Computed values

K2PdP2S6 [Pnma] | r²SCAN+rVV10 shifted to the HSE06 gap | zero-frequency electronic refractive index: 2.26 | high-frequency dielectric constant ε_∞: 5.11 | 589 nm refractive index: 2.43 | static electronic birefringence: 0.206 | birefringence value (Δn) at λ = 589 nm: 0.292 | photon energy at which the direct absorption coefficient reaches 1 μm⁻¹: 2.70 eV
BaBiAtO6 [P312] | r²SCAN shifted to the HSE06 gap | zero-frequency electronic refractive index: 2.11 | high-frequency dielectric constant ε_∞: 4.47 | 589 nm refractive index: 2.22 | static electronic birefringence: 0.156 | birefringence value (Δn) at λ = 589 nm: 0.204 | Abbe number: 12
Ba2CuO2F2 [I4/mmm] | r²SCAN shifted to the HSE06 gap | zero-frequency electronic refractive index: 1.96 | high-frequency dielectric constant ε_∞: 3.83 | 589 nm refractive index: 2.07 | static electronic birefringence: 0.313 | birefringence value (Δn) at λ = 589 nm: 0.442 | Abbe number: 9.5
BaTeO3 [P2_1/m] | r²SCAN shifted to the HSE06 gap | zero-frequency electronic refractive index: 1.94 | high-frequency dielectric constant ε_∞: 3.77 | 589 nm refractive index: 1.99 | static electronic birefringence: 0.146 | birefringence value (Δn) at λ = 589 nm: 0.171 | Abbe number: 24
CeMgPN [R-3m] | r²SCAN shifted to the HSE06 gap | zero-frequency electronic refractive index: 3.14 | high-frequency dielectric constant ε_∞: 9.88 | 589 nm refractive index: 4.50 | static electronic birefringence: 0.240 | birefringence value (Δn) at λ = 589 nm: 0.226 | photon energy at which the direct absorption coefficient reaches 1 μm⁻¹: 1.93 eV
TiF4 [I4/mmm] | r²SCAN+rVV10 shifted to the HSE06 gap | zero-frequency electronic refractive index: 1.69 | high-frequency dielectric constant ε_∞: 2.86 | 589 nm refractive index: 1.72 | static electronic birefringence: 0.254 | birefringence value (Δn) at λ = 589 nm: 0.274 | Abbe number: 37
Cs2KPd3F12 [C2] | r²SCAN shifted to the HSE06 gap | zero-frequency electronic refractive index: 1.85 | high-frequency dielectric constant ε_∞: 3.42 | 589 nm refractive index: 2.10 | static electronic birefringence: 0.236 | birefringence value (Δn) at λ = 589 nm: 0.578 | photon energy at which the direct absorption coefficient reaches 1 μm⁻¹: 2.39 eV
Na2Cr2US6 [C2/m] | r²SCAN shifted to the HSE06 gap | zero-frequency electronic refractive index: 2.45 | high-frequency dielectric constant ε_∞: 5.99 | 589 nm refractive index: 2.67 | static electronic birefringence: 0.359 | birefringence value (Δn) at λ = 589 nm: 0.654 | photon energy at which the direct absorption coefficient reaches 1 μm⁻¹: 1.85 eV